First-principles data

crystal & space group & system & method & remark & result \\
\hline
ZnInGaO4 & R3m & Sr on Ga's site & DD-RSH-CAM & a lower state may be missing; the carriers may be the host's own; a charge may not be stable; a further charge may be stable; this method missed its lab check & most positive stable charge state 1 e \\
ordered In0.75Al0.25As & No. 215 & cobalt interstitial defect (Co_i), alloy with ordered site occupancies & r2SCAN+rVV10 with HSE06 band edges & a lower state may be missing; a charge may not be stable; a further charge may be stable & most positive stable charge state 2 e \\
rhombohedral TiBaO3 & - & boron-for-oxygen substitution (B_O) & r2SCAN with HSE06 band edges & a charge may not be stable; a further charge may be stable & most positive stable charge state 5 e \\
CuAu-ordered GaAlAs2 & P-4m2 & Si on As's site, an ordered alloy & r2SCAN with HSE06 band edges & this method missed its lab check & most positive stable charge state 0.00 e; lowest stable defect charge state -1 e \\
zinc-blende InAs & F-43m & S on As's site & DD-RSH-CAM & a further charge may be stable; this method missed its lab check & most positive stable charge state 1 e; lowest stable defect charge state 0.00 e \\
GaAs & - & magnesium-for-gallium substitution (Mg_Ga) & r2SCAN with HSE06 band edges & this method missed its lab check & most positive stable charge state 0.00 e; lowest stable defect charge state -1 e \\
LiNbO3-type TaLiO3 & - & hydrogen interstitial defect (H_i) & DD-RSH-CAM & a lower state may be missing; this method missed its lab check & most positive stable charge state 1 e; lowest stable defect charge state -1 e \\
tetragonal rutile SnO2 & - & strontium-for-tin substitution (Sr_Sn) & r2SCAN with HSE06 band edges & a further charge may be stable & most positive stable charge state 0.00 e; lowest stable defect charge state -2 e \\
ordered Sc0.125Al0.875N & No. 8 & phosphorus-for-nitrogen substitution (P_N), atomically ordered alloy, substitution at the 2a Wyckoff site, 4 neighbouring Al atoms, average site–Al distance 1.94 Å & DD-RSH-CAM & a further charge may be stable & most positive stable charge state 6 e; lowest stable defect charge state 0.00 e \\
normal spinel Al2MgO4 & - & chromium-for-aluminum substitution (Cr_Al) & DD-RSH-CAM & the carriers may be the host's own; a charge may not be stable; this method missed its lab check & most positive stable charge state 3 e \\
Cu2O & Pn-3m & Ru on Cu's site & r2SCAN with HSE06 band edges & - & most positive stable charge state 1 e; lowest stable defect charge state -1 e \\
zinc-blende GaP & F-43m & H on P's site & r2SCAN with HSE06 band edges & a further charge may be stable & most positive stable charge state 2 e; lowest stable defect charge state -2 e \\
MgO & Fm-3m & Cr on Mg's site & r2SCAN with HSE06 band edges & a charge may not be stable; the carriers may be the host's own; this method missed its lab check & most positive stable charge state 3 e \\
β-Ga2O3 & No. 12 & chromium interstitial defect (Cr_i) & r2SCAN with HSE06 band edges & a lower state may be missing; a further charge may be stable & most positive stable charge state 4 e; lowest stable defect charge state 0.00 e \\
GaAl7N8 & Cm & Mg on Ga's site, an ordered alloy & r2SCAN with HSE06 band edges & a further charge may be stable; this method missed its lab check & most positive stable charge state 0.00 e; lowest stable defect charge state -1 e \\
tetragonal ZrO2 & - & calcium-for-zirconium substitution (Ca_Zr) & HSE06 & a further charge may be stable & most positive stable charge state 0.00 e; lowest stable defect charge state -2 e \\